HgS (P3_121) was studied in PET-OMAD-S (machine-learned potential), where its enthalpy of formation equals -0.08 eV/atom. Experiment gives it a formation enthalpy of -58.2 kJ/mol (298 K, red form).
Within GGA-PBE, K2CuFeF6 (P4/mmm) is found to have a total magnetic moment per atom of 0.46 μ_B/atom.
Within AM05, TaCoTi (P3m1) (on the lattice of TaCoMo) is found to have a DOS within ~0.2 eV of EF of 1.586 states/eV per atom, a Fermi velocity averaged over the Fermi surface of 2.070 10⁵ m/s, a spin polarization near the Fermi level of 13.37 % and a maximum spin magnetic moment on a single atom of 0.233 μB.
Within PBE0@PBE, a 2D sheet of GeBiSbTe4 (+1% biaxial strain in its plane) (remark: doubtful) is found to have an ionization potential (IP) of 5.21 eV.
Within GGA-PBEsol, Pb2HfSnO6 (P4/mmm) is found to have an enthalpy of formation of -1.99 eV/atom.
Hf2Ti2C3N (R3m) was studied in MACE-MPA-0 (machine-learned potential), where its mean atomic volume equals 11.2 A^3/atom.
Sn3Ge3N8 (P-6) was studied in PET-OMAD-S+D3(BJ) (machine-learned potential), where its lowest zone-center optical phonon frequency (negative if imaginary) equals -133.4 cm-1.
Within CHGNet 0.3.0 (machine-learned potential), c-BN (+3% uniaxial strain along [111]) is found to have a lowest zone-center optical phonon frequency (negative if imaginary) of 723.7 cm-1.
ZrTiN2 (P4/mmm) was studied in rSCAN, where its DOS within ~0.2 eV of EF equals 0.421 states/eV per atom and its Fermi velocity averaged over the Fermi surface equals 7.230 10⁵ m/s.
ReAg (Cmmm) was studied in GGA-PBEsol (remark: doubtful: it includes the strain energy of another functional's geometry), where its enthalpy of formation equals 0.71 eV/atom.
Within CHGNet 0.3.0+D3(BJ) (machine-learned potential), CdI2-type MgI2 (P-3m1) (-1.2% biaxial strain in the (0001) plane) is found to have an energy difference ΔE with respect to the unstrained lattice of 0.970 meV/atom and a mean biaxial stress (tension positive) of -0.420 GPa.
Within GGA-PBEsol, Ta2NbPSe10 (Pmm2) is found to have a DOS within ~0.4 eV of EF of 0.485 states/eV per atom.
Within PET-OMat-S (machine-learned potential), Sb2FeGaO6 (R3) is found to have a C11 of 163.4 GPa, a C12 of 77.37 GPa, a C13 of 0.78 GPa, a C33 of 101.1 GPa and a C44 of 6.60 GPa.
Within GFN1-xTB (tight binding), InAl2P3 (P3m1) (+1.2% shear strain between [0001] and [1-100]) is found to have an energy difference ΔE with respect to the unstrained lattice of 0.289 meV/atom and a τ of 0.325 GPa.
BaSrHf2O6 (P4/mmm) was studied in PW91, where its mean atomic volume equals 14.5 A^3/atom.
CdZn3Te4 (P-43m) was studied in HSE06@PBE, where its calculated band gap equals 1.91 eV.